Relaxed structures from a DFT study of these cases:
- a Ga vacancy with added 2 H near the interface of amorphous Al2O3 on amorphous InGaZnO4
- a Ga vacancy near the interface of amorphous Al2O3 on amorphous InGaZnO4

They can include metastable forms and reference structures, such as a clean host or a free molecule. Learned potentials proposed many of the starting structures, and made any amorphous part.

A periodic cell (Al52Ga19H2In20O158Zn20, charge -1), relaxed in r2SCAN:
271
Lattice="11 0 0 0 11 0 0 0 25.6374" pbc="T T T"
O 7.59 9.478 0.217
Ga 8.296 3.752 0.326
O 0.295 9.917 0.25
In 2.569 3.943 0.482
Zn 6.934 0.242 0.675
Zn 3.566 0.527 0.675
O 5.71 7.184 0.666
Ga 5.694 5.294 1.094
O 8.949 5.338 1.102
In 3.57 7.499 1.097
O 1.385 7.71 1.129
In 9.421 9.085 1.079
O 5.867 3.213 1.186
In 10.934 6.143 1.165
O 3.838 5.376 1.295
O 3.075 2.2 1.613
O 9.078 2.67 1.623
O 3.35 9.78 1.558
Zn 10.984 2.89 1.659
O 0.395 0.968 1.75
Zn 1.476 9.623 1.872
O 0.915 4.487 2.177
O 5.79 0.278 2.304
O 8.811 10.574 2.498
Ga 5.817 2.094 2.592
O 9.656 7.528 2.554
O 6.377 5.54 2.882
Zn 8.433 5.805 2.984
Ga 10.386 0.282 3.12
O 4.26 7.678 3.116
Ga 2.835 2.015 3.412
Zn 8.837 2.849 3.534
O 0.422 9.714 3.529
In 4.291 9.864 3.458
O 1.085 6.738 3.737
O 7.17 2.008 3.849
O 4.586 2.648 3.887
O 2.88 0.32 4.047
Zn 4.989 4.656 4.013
Ga 1.349 4.885 3.966
Ga 10.738 7.972 4.008
In 7.396 10.884 4.198
O 1.621 3 4.327
O 9.302 4.533 4.275
In 5.995 7.29 4.342
Zn 2.885 7.136 4.387
O 6.053 9.345 4.38
O 10.094 1.442 4.513
O 3.204 5.181 4.573
O 7.885 6.874 5.057
Zn 1.644 10.23 5.086
O 3.01 8.874 5.205
Ga 5.648 2.361 5.546
O 6.17 4.152 5.527
O 8.766 10.046 5.546
Zn 0.07 2.934 5.626
O 10.602 8.072 5.801
O 0.808 4.879 5.87
O 6.402 0.761 5.95
In 8.219 4.952 5.997
O 5.017 6.859 6.187
In 2.736 3.995 6.365
In 9.767 0.525 6.575
O 4.083 2.308 6.613
In 8.62 8.225 6.68
O 0.785 10.691 6.75
Zn 0.24 6.485 6.756
O 9.626 2.638 7.005
O 1.405 2.471 7.126
In 3.844 8.334 7.058
Zn 2.712 0.938 7.35
O 9.364 6.249 7.412
Zn 5.596 5.482 7.492
O 1.71 7.62 7.637
O 3.99 10.403 7.652
O 7.338 4.444 7.838
In 6.192 10.797 7.781
O 6.952 8.783 7.891
Ga 0.775 9.23 7.912
O 3.925 4.567 7.965
O 8.321 0.399 8.148
In 8.013 2.545 8.526
O 6.005 1.874 8.646
Ga 4.398 2.837 8.561
O 10.041 8.994 8.577
In 0.181 3.025 8.763
Zn 8.5 5.486 9.059
O 4.118 8.167 9.149
O 3.205 1.513 9.275
O 10.841 1.053 9.389
O 5.895 6.098 9.394
O 1.818 9.732 9.389
Zn 2.241 7.355 9.593
O 9.386 3.769 9.652
Ga 3.743 9.942 9.68
In 6.262 8.118 9.811
O 1.632 3.873 9.934
O 5.63 10.354 9.925
In 9.254 10.908 9.986
Zn 1.536 0.498 10.072
Ga 9.99 7.883 10.117
O 0.43 6.837 10.344
O 8.34 7.031 10.252
O 4.614 3.517 10.382
Ga 4.636 5.38 10.511
Zn 6.008 1.321 10.556
O 7.993 1.499 10.6
O 3.065 6.256 10.916
Ga 2.904 2.891 10.984
O 9.736 9.361 11.273
O 2.02 1.417 11.621
In 1.236 5.217 11.559
O 3.384 9.811 11.601
In 9.167 2.808 11.725
Zn 7.792 6.288 12.022
O 6.073 8.426 11.977
O 5.55 5.868 12.178
H 5.351 6.832 12.223
O 5.23 1.173 12.264
O 10.905 3.683 12.276
Zn 5.179 10.208 12.289
O 8.11 4.489 12.407
O 2.86 4.017 12.473
H 3.32 7.014 12.483
O 10.098 1.034 12.746
Ga 0.917 1.294 13.019
Ga 9.875 8.976 13.08
Ga 2.406 9.249 13.094
O 3.309 7.549 13.312
O 8.442 7.713 13.298
O 0.631 8.326 13.301
Zn 4.308 4.688 13.426
O 0.714 5.599 13.625
Ga 5.964 1.971 13.686
Ga 6.774 8.422 13.731
O 7.819 2.166 13.796
O 1.561 10.772 13.847
O 5.883 3.773 14.044
Al 0.07 4.018 14.045
Al 7.749 4.031 14.067
O 6.369 10.184 14.062
O 0.948 2.51 14.349
Al 0.738 7.045 14.535
O 9.552 9.933 14.602
In 9.35 1.05 14.785
O 9.456 3.861 14.85
O 7.48 5.574 15.021
O 3.206 9.274 14.987
O 4.147 5.726 15.214
Al 3.707 7.552 15.204
O 5.782 7.614 15.198
O 5.356 1.423 15.391
O 10.301 7.243 15.537
Al 2.008 10.441 15.557
O 2.047 6.831 15.654
Al 6.248 10.915 15.657
O 3.104 3.428 15.792
Al 5.835 5.723 15.783
Al 8.74 6.476 15.939
Al 2.472 5.09 16.027
Al 1.439 2.537 16.069
O 0.701 4.289 16.093
Al 9.902 8.959 16.056
O 7.879 0.316 16.233
O 2.267 0.998 16.277
O 8.259 8.199 16.345
O 0.551 9.656 16.328
Al 4.632 2.772 16.375
O 10.546 1.891 16.491
Al 9.837 3.6 16.659
O 5.746 4.136 16.747
O 5.598 9.741 16.783
Al 6.576 8.205 16.91
O 8.08 2.852 17.231
O 8.96 5.188 17.172
O 3.994 7.677 17.25
O 6.636 6.387 17.371
Al 7.288 4.39 17.587
O 2.796 10.182 17.686
Al 7.924 1.189 17.765
O 2.55 5.247 17.806
Al 4.247 9.311 17.82
O 4.322 1.965 17.906
O 1.575 2.596 18.036
Al 1.049 9.604 18.04
Al 2.672 1.064 18.112
Al 2.778 6.902 18.303
O 10.346 3.538 18.485
O 1.413 7.969 18.544
O 10.219 9.114 18.504
O 6.511 0.557 18.633
Al 10.912 1.805 18.602
Al 1.18 4.332 18.588
O 6.791 8.514 18.697
O 0.903 0.217 18.802
O 9.344 0.838 18.753
O 0.145 5.773 18.867
Al 7.233 6.8 19.136
Al 9.484 5.072 19.195
O 7.494 4.767 19.314
O 8.972 6.858 19.338
Al 10.727 7.463 19.251
Al 5.145 1.538 19.448
O 4.588 9.355 19.618
Al 9.505 10.311 19.625
Al 6.412 9.985 19.768
O 3.366 0.913 19.866
O 3.488 6.753 19.924
O 1.894 4.261 20.312
O 5.979 6.408 20.347
O 0.472 1.927 20.421
O 6.016 2.821 20.443
O 8.021 10.186 20.495
Al 0.999 0.212 20.693
Al 4.868 7.779 20.735
Al 6.182 4.642 20.774
O 2.103 9.776 20.84
O 5.591 0.371 20.862
O 9.794 4.725 20.929
Al 3.789 10.502 20.922
Al 2.969 5.487 21.032
O 0.139 7.501 20.983
O 10.474 10.368 21.058
Al 1.313 3.018 21.451
O 6.22 8.795 21.454
O 4.395 4.586 21.618
Al 6.614 1.674 21.811
Al 0.073 5.805 21.796
Al 1.692 8.189 21.765
O 3.633 8.233 22.009
O 1.843 6.283 22.139
Al 7.612 9.63 22.122
O 8.287 2.347 22.245
O 7.212 4.865 22.296
Al 8.898 4.205 22.38
O 1.017 0.482 22.513
O 2.708 2.471 22.481
O 0.444 3.975 22.628
O 3.885 10.944 22.743
Al 4.159 3.386 22.906
Al 10.631 10.253 22.855
O 6.997 0.109 22.997
O 9.077 9.087 22.978
O 5.631 2.421 23.116
O 9.804 5.961 23.075
Al 2.484 0.867 23.295
O 0.786 8.869 23.272
O 5.041 6.429 23.608
Al 4.155 7.895 23.64
Al 6.596 5.753 23.713
Al 5.362 10.822 23.732
Al 9.287 7.475 23.762
Al 8.723 1.734 23.871
O 10.018 0.538 24.177
O 9.322 3.555 24.203
O 7.591 7.164 24.197
Al 0.109 3.933 24.326
O 5.37 9.118 24.25
O 4.066 3.478 24.675
O 2.835 8.031 24.766
O 2.158 0.543 24.955
Al 5.724 2.651 25.02
Al 1.055 8.401 25.017
O 6.694 4.597 25.097
O 5.203 0.815 25.206
O 7.516 1.952 25.176
O 0.992 5.155 25.208
O 10.269 7.676 25.229
Al 6.567 8.217 25.211
O 0.586 2.58 25.352
Al 0.457 0.745 25.515

A periodic cell (Al52Ga19H2In20O158Zn20, charge -1), relaxed in r2SCAN:
271
Lattice="11 0 0 0 11 0 0 0 25.6374" pbc="T T T"
O 7.589 9.478 0.213
O 0.295 9.915 0.24
Ga 8.306 3.753 0.314
In 2.575 3.943 0.484
Zn 6.944 0.241 0.693
Zn 3.569 0.532 0.69
O 5.721 7.181 0.66
Ga 5.696 5.293 1.086
O 8.965 5.334 1.09
In 3.587 7.512 1.084
O 1.397 7.713 1.123
In 9.422 9.089 1.061
O 5.851 3.218 1.178
In 10.948 6.146 1.168
O 3.841 5.385 1.29
O 3.072 2.201 1.632
O 9.086 2.671 1.612
Zn 10.988 2.887 1.643
O 3.344 9.793 1.583
O 0.396 0.966 1.74
Zn 1.469 9.628 1.86
O 0.923 4.474 2.166
O 5.788 0.276 2.323
O 9.631 7.534 2.538
O 8.792 10.588 2.472
Ga 5.802 2.102 2.582
O 6.389 5.547 2.872
Zn 8.434 5.806 2.96
Ga 10.366 0.297 3.099
O 4.291 7.689 3.096
Ga 2.83 2.021 3.432
Zn 8.84 2.873 3.52
O 0.388 9.717 3.5
In 4.264 9.872 3.491
O 1.049 6.732 3.685
O 7.174 2.037 3.808
O 4.587 2.662 3.886
Zn 4.996 4.675 4.001
Ga 1.331 4.886 3.951
Ga 10.711 7.97 3.989
O 2.862 0.337 4.106
In 7.381 10.905 4.168
O 1.613 3.01 4.346
O 9.315 4.553 4.27
Zn 2.869 7.12 4.298
In 6.013 7.313 4.329
O 6.026 9.377 4.437
O 10.093 1.459 4.493
O 3.197 5.186 4.526
O 7.9 6.905 5.054
O 2.957 8.834 5.144
Zn 1.588 10.177 5.059
Ga 5.656 2.397 5.544
O 6.172 4.185 5.528
O 8.748 10.064 5.536
Zn 0.053 2.988 5.635
O 10.617 8.113 5.779
O 6.511 0.852 5.942
O 0.816 4.927 5.857
In 8.233 4.986 5.992
O 5.018 6.833 6.15
In 2.739 4.026 6.331
In 9.753 0.561 6.53
O 4.065 2.314 6.563
In 8.639 8.248 6.684
O 0.797 10.736 6.739
Zn 0.267 6.539 6.752
O 9.626 2.664 6.989
In 3.849 8.305 6.987
Zn 2.671 0.949 7.117
O 1.398 2.529 7.137
O 4.079 10.412 7.318
O 9.395 6.285 7.4
Zn 5.583 5.449 7.476
O 1.72 7.681 7.634
In 6.296 10.832 7.718
O 7.367 4.49 7.836
O 3.908 4.533 7.946
O 6.984 8.817 7.904
Ga 0.79 9.294 7.946
O 8.377 0.436 8.158
In 8.035 2.587 8.519
O 6.015 1.951 8.597
Ga 4.34 2.801 8.56
O 10.063 9.029 8.597
In 0.215 3.065 8.792
Zn 8.527 5.527 9.049
O 3.252 1.25 9.096
O 4.098 8.372 9.108
Ga 3.784 10.284 9.225
O 5.807 6.16 9.319
O 1.885 9.838 9.364
O 10.849 1.127 9.502
O 9.423 3.811 9.639
Zn 2.286 7.446 9.584
In 6.201 8.157 9.801
O 5.578 10.512 9.819
O 1.692 3.827 10.004
In 9.271 10.929 10.017
Zn 1.562 0.598 10.098
Ga 9.96 7.881 10.126
O 0.448 6.884 10.331
O 8.313 7.03 10.251
O 4.543 3.486 10.375
Zn 6.015 1.42 10.529
O 8.001 1.54 10.588
Ga 4.693 5.421 10.578
O 3.076 6.306 10.884
Ga 2.921 2.998 11.205
O 9.739 9.361 11.285
H 3.689 8.803 11.493
In 1.246 5.291 11.569
O 2.189 1.39 11.689
In 9.227 2.82 11.708
O 3.353 9.67 11.777
O 6.05 8.645 11.869
Zn 7.566 6.216 11.985
O 5.624 5.841 12.122
O 0.016 3.62 12.249
O 5.221 1.274 12.257
Zn 5.236 10.36 12.282
O 8.218 4.486 12.434
O 2.888 4.162 12.606
H 3.442 6.984 12.565
O 10.139 1.038 12.733
Ga 0.957 1.278 13.025
Ga 9.783 8.909 13.083
O 8.337 7.695 13.256
Ga 2.307 9.165 13.291
Zn 4.479 4.847 13.369
O 3.295 7.493 13.389
O 0.571 8.29 13.374
O 0.606 5.6 13.61
Ga 6.651 8.384 13.64
Ga 5.973 2.006 13.72
O 7.826 2.139 13.788
O 1.557 10.767 13.915
Al 0.092 3.979 14.029
O 5.937 3.798 14.111
Al 7.805 4.02 14.074
O 6.316 10.161 14.069
O 0.991 2.49 14.36
Al 0.687 6.987 14.594
O 9.534 9.925 14.579
In 9.36 1.046 14.78
O 9.489 3.781 14.853
O 7.52 5.55 15.048
O 3.138 9.215 15.073
O 5.765 7.591 15.192
O 4.16 5.694 15.272
Al 3.713 7.502 15.265
O 5.36 1.415 15.404
O 10.264 7.232 15.587
Al 1.987 10.431 15.646
O 2.032 6.774 15.669
Al 6.245 10.897 15.658
O 3.112 3.393 15.836
Al 5.861 5.664 15.782
Al 2.498 5.051 16.049
Al 8.702 6.483 16.018
Al 9.87 8.965 16.035
Al 1.451 2.521 16.09
O 0.712 4.266 16.107
O 7.881 0.29 16.232
O 2.281 0.99 16.317
Al 4.638 2.749 16.409
O 8.245 8.223 16.377
O 0.501 9.664 16.374
O 10.57 1.863 16.506
Al 9.863 3.574 16.666
O 5.756 4.107 16.793
O 5.573 9.733 16.787
Al 6.553 8.197 16.901
O 8.099 2.815 17.234
O 8.973 5.152 17.195
O 3.993 7.655 17.272
O 6.671 6.377 17.356
Al 7.308 4.341 17.604
O 2.768 10.152 17.697
Al 7.931 1.155 17.769
O 2.556 5.223 17.83
Al 4.231 9.297 17.833
O 4.325 1.933 17.933
Al 2.668 1.05 18.146
O 1.579 2.58 18.067
Al 1.017 9.581 18.084
Al 2.773 6.878 18.32
O 10.352 3.516 18.5
O 6.516 0.532 18.645
Al 10.914 1.787 18.619
Al 1.185 4.313 18.608
O 1.407 7.943 18.557
O 10.227 9.098 18.582
O 6.769 8.495 18.7
O 0.904 0.206 18.83
O 9.346 0.819 18.768
O 0.149 5.752 18.894
Al 7.231 6.785 19.131
Al 9.487 5.048 19.205
O 7.496 4.739 19.325
O 8.969 6.834 19.338
Al 10.722 7.441 19.275
Al 5.148 1.511 19.468
O 4.58 9.341 19.628
Al 9.503 10.305 19.66
Al 6.41 9.965 19.774
O 3.364 0.887 19.893
O 3.489 6.741 19.939
O 1.902 4.248 20.33
O 5.979 6.388 20.342
O 0.469 1.917 20.445
O 6.015 2.8 20.455
O 8.014 10.167 20.511
Al 0.995 0.205 20.719
Al 4.872 7.761 20.736
Al 6.185 4.624 20.773
O 5.594 0.347 20.877
O 9.793 4.707 20.942
O 2.087 9.759 20.852
Al 3.782 10.469 20.944
Al 2.974 5.475 21.047
O 0.131 7.48 21.006
O 10.463 10.379 21.093
Al 1.322 3.007 21.463
O 6.222 8.771 21.465
O 4.402 4.573 21.627
Al 6.616 1.655 21.818
Al 0.079 5.783 21.809
Al 1.686 8.174 21.773
O 3.638 8.241 22.006
Al 7.608 9.612 22.136
O 1.852 6.278 22.152
O 8.284 2.335 22.251
O 7.21 4.853 22.299
Al 8.891 4.189 22.385
O 1.023 0.469 22.539
O 2.715 2.457 22.491
O 0.463 3.977 22.636
O 3.888 10.931 22.759
Al 4.164 3.372 22.909
Al 10.629 10.245 22.876
O 7.004 0.098 23.011
O 9.077 9.076 22.993
O 5.631 2.4 23.125
O 9.81 5.941 23.091
Al 2.492 0.859 23.309
O 0.785 8.857 23.278
O 5.043 6.431 23.604
Al 4.163 7.9 23.635
Al 6.597 5.75 23.71
Al 5.367 10.822 23.745
Al 9.295 7.461 23.765
Al 8.718 1.721 23.876
O 10.015 0.532 24.189
O 9.326 3.542 24.202
O 7.597 7.157 24.195
Al 0.112 3.939 24.328
O 5.377 9.116 24.252
O 4.07 3.474 24.678
O 2.845 8.041 24.764
O 2.167 0.541 24.971
Al 5.725 2.644 25.023
Al 1.062 8.395 25.016
O 6.702 4.597 25.096
O 5.207 0.81 25.224
O 7.516 1.949 25.183
O 0.999 5.157 25.21
O 10.275 7.669 25.233
Al 6.575 8.214 25.205
O 0.596 2.581 25.344
Al 0.46 0.745 25.509

A periodic cell (Al52Ga19H2In20O158Zn20, charge -1), relaxed in r2SCAN:
271
Lattice="11 0 0 0 11 0 0 0 25.6374" pbc="T T T"
O 7.59 9.477 0.213
O 0.295 9.914 0.248
Ga 8.303 3.752 0.321
In 2.571 3.935 0.488
Zn 6.947 0.243 0.691
Zn 3.57 0.52 0.681
O 5.713 7.181 0.67
Ga 5.692 5.29 1.095
O 8.955 5.335 1.101
In 3.572 7.497 1.098
O 1.385 7.707 1.131
In 9.419 9.081 1.075
O 5.855 3.211 1.185
In 10.939 6.139 1.174
O 3.837 5.374 1.295
O 3.072 2.191 1.624
O 9.079 2.668 1.62
O 3.344 9.778 1.571
O 0.392 0.963 1.747
Zn 10.982 2.884 1.654
Zn 1.469 9.619 1.873
O 0.915 4.474 2.181
O 5.79 0.272 2.316
O 8.791 10.582 2.477
Ga 5.8 2.093 2.59
O 9.636 7.526 2.554
O 6.371 5.532 2.885
Zn 8.422 5.802 2.976
Ga 10.367 0.283 3.107
O 4.254 7.665 3.116
Ga 2.822 2.004 3.422
Zn 8.83 2.852 3.529
O 0.391 9.706 3.517
In 4.259 9.847 3.484
O 1.053 6.722 3.734
O 7.159 2.024 3.839
O 4.575 2.64 3.893
Zn 4.972 4.653 4.007
Ga 1.321 4.869 3.975
Ga 10.712 7.963 4.014
O 2.855 0.311 4.066
In 7.371 10.888 4.179
O 1.602 2.981 4.343
O 9.291 4.537 4.273
In 5.985 7.29 4.345
Zn 2.869 7.108 4.377
O 6.025 9.351 4.407
O 10.077 1.44 4.503
O 3.18 5.156 4.562
O 7.869 6.872 5.071
Zn 1.609 10.191 5.072
O 2.972 8.843 5.189
O 8.738 10.025 5.526
Ga 5.633 2.36 5.557
O 6.13 4.162 5.55
Zn 0.068 2.919 5.652
O 10.588 8.075 5.807
O 0.797 4.869 5.879
O 6.464 0.8 5.961
In 8.224 4.953 6.001
O 4.966 6.82 6.155
In 2.728 3.97 6.358
In 9.723 0.519 6.537
O 4.052 2.254 6.593
In 8.6 8.218 6.7
O 0.762 10.702 6.736
Zn 0.236 6.484 6.763
O 9.63 2.618 7.012
In 3.831 8.296 7.056
O 1.406 2.465 7.164
Zn 2.679 0.864 7.251
Zn 5.563 5.392 7.415
O 9.361 6.243 7.419
O 4.033 10.358 7.512
O 1.687 7.63 7.634
O 7.35 4.417 7.83
In 6.21 10.784 7.756
O 6.933 8.771 7.904
Ga 0.732 9.235 7.893
O 3.911 4.475 7.976
O 8.337 0.392 8.155
In 8.014 2.535 8.529
O 5.992 1.883 8.643
Ga 4.321 2.724 8.579
O 10.009 8.977 8.578
In 0.18 3.012 8.788
Zn 8.464 5.49 9.06
O 3.241 1.218 9.194
O 4.07 8.262 9.174
O 5.856 6.125 9.26
O 1.782 9.732 9.372
O 10.85 1.076 9.498
Zn 2.196 7.569 9.634
Ga 3.741 10.124 9.57
O 9.395 3.78 9.661
In 6.185 8.128 9.838
O 5.634 10.399 9.889
O 1.627 3.879 9.983
In 9.254 10.906 10.001
Zn 1.552 0.511 10.132
Ga 9.93 7.869 10.127
O 8.294 7.012 10.267
O 4.512 3.456 10.386
O 0.434 6.888 10.367
Ga 4.789 5.319 10.491
Zn 6.015 1.324 10.556
O 7.988 1.507 10.588
O 3.082 6.236 10.815
Ga 2.861 3.039 11.184
O 9.738 9.355 11.274
In 1.069 5.229 11.555
O 3.345 9.833 11.575
O 2.099 1.468 11.661
In 9.161 2.797 11.735
H 3.274 6.694 11.665
Zn 7.558 6.25 12.02
O 6.005 8.527 11.976
O 5.606 5.8 12.056
O 5.21 1.234 12.263
O 10.964 3.557 12.297
Zn 5.14 10.286 12.268
O 8.21 4.513 12.439
O 2.808 4.232 12.58
O 10.085 1 12.729
H 4.359 7.723 12.729
Ga 0.895 1.314 12.993
Ga 9.867 8.966 13.081
Ga 2.412 9.264 13.086
O 3.525 7.543 13.217
Zn 4.436 4.877 13.344
O 8.417 7.727 13.27
O 0.667 8.323 13.288
O 0.446 5.636 13.556
Ga 5.959 2.006 13.694
Ga 6.769 8.459 13.693
O 7.815 2.158 13.766
O 1.547 10.789 13.823
O 5.908 3.805 14.077
Al 0.066 3.995 14.083
Al 7.774 4.033 14.07
O 6.365 10.215 14.063
O 0.944 2.474 14.368
Al 0.677 7.031 14.512
O 9.574 9.934 14.605
In 9.353 1.059 14.777
O 9.448 3.777 14.875
O 7.518 5.581 15.03
O 3.175 9.271 14.961
O 4.189 5.738 15.237
Al 3.749 7.566 15.195
O 5.8 7.635 15.193
O 5.37 1.441 15.398
O 2.078 6.796 15.487
Al 1.989 10.462 15.526
O 10.309 7.267 15.581
Al 6.258 10.931 15.657
O 3.123 3.423 15.799
Al 5.87 5.716 15.781
O 0.723 4.304 16.012
Al 2.514 5.09 15.986
Al 8.742 6.501 15.97
Al 1.463 2.542 16.071
Al 9.909 8.985 16.079
O 7.893 0.325 16.236
O 2.282 0.995 16.28
O 0.562 9.678 16.332
Al 4.652 2.785 16.381
O 8.268 8.226 16.363
O 10.566 1.888 16.527
Al 9.825 3.579 16.675
O 5.764 4.143 16.77
O 5.598 9.754 16.78
Al 6.584 8.222 16.899
O 8.974 5.187 17.18
O 3.971 7.695 17.23
O 8.091 2.852 17.258
O 6.657 6.403 17.366
Al 7.302 4.391 17.602
O 2.813 10.195 17.713
Al 7.934 1.186 17.775
O 2.53 5.276 17.768
Al 4.257 9.319 17.826
O 4.337 1.973 17.911
O 1.595 2.614 18.029
Al 1.07 9.62 18.039
Al 2.689 1.071 18.113
Al 2.785 6.911 18.307
O 10.369 3.552 18.484
O 1.417 7.977 18.531
O 10.228 9.128 18.498
O 6.519 0.557 18.638
Al 10.925 1.81 18.587
Al 1.196 4.343 18.596
O 6.786 8.523 18.695
O 0.913 0.229 18.805
O 9.352 0.846 18.765
O 0.16 5.783 18.88
Al 7.241 6.812 19.134
Al 9.497 5.083 19.195
Al 10.736 7.476 19.247
O 7.506 4.779 19.323
O 8.982 6.87 19.329
Al 5.155 1.546 19.452
O 4.595 9.358 19.627
Al 9.515 10.317 19.629
Al 6.42 9.99 19.772
O 3.377 0.926 19.873
O 3.499 6.754 19.92
O 1.916 4.266 20.31
O 5.988 6.417 20.348
O 0.484 1.938 20.418
O 6.026 2.829 20.446
O 8.03 10.182 20.497
Al 1.006 0.223 20.694
Al 4.877 7.787 20.739
Al 6.193 4.65 20.777
O 2.111 9.784 20.843
O 5.601 0.377 20.866
O 9.8 4.733 20.928
Al 3.796 10.513 20.924
Al 2.98 5.496 21.038
O 0.146 7.514 20.98
O 10.483 10.374 21.06
Al 1.325 3.026 21.449
O 6.227 8.8 21.462
O 4.405 4.594 21.625
Al 6.621 1.68 21.815
Al 0.076 5.816 21.793
Al 1.697 8.198 21.766
O 3.637 8.229 22.01
O 1.846 6.29 22.136
Al 7.62 9.634 22.126
O 8.293 2.351 22.246
O 7.22 4.869 22.299
Al 8.907 4.209 22.381
O 1.024 0.489 22.516
O 2.716 2.475 22.483
O 0.454 3.982 22.626
O 3.893 10.948 22.745
Al 4.165 3.39 22.909
Al 10.638 10.257 22.856
O 7.005 0.112 23.002
O 9.085 9.089 22.98
O 5.636 2.424 23.12
O 9.809 5.967 23.073
Al 2.491 0.871 23.298
O 0.793 8.873 23.274
O 5.046 6.43 23.615
Al 4.157 7.895 23.643
Al 6.601 5.753 23.718
Al 5.369 10.822 23.737
Al 9.29 7.477 23.764
Al 8.725 1.734 23.871
O 10.023 0.54 24.177
O 9.33 3.557 24.202
O 7.595 7.165 24.2
Al 0.118 3.934 24.325
O 5.37 9.118 24.253
O 4.068 3.476 24.678
O 2.837 8.029 24.769
O 2.164 0.54 24.958
Al 5.726 2.647 25.023
Al 1.056 8.398 25.019
O 6.699 4.598 25.101
O 5.208 0.813 25.214
O 7.52 1.955 25.177
O 0.996 5.153 25.214
O 10.273 7.673 25.231
Al 6.566 8.216 25.212
O 0.595 2.578 25.349
Al 0.461 0.742 25.513
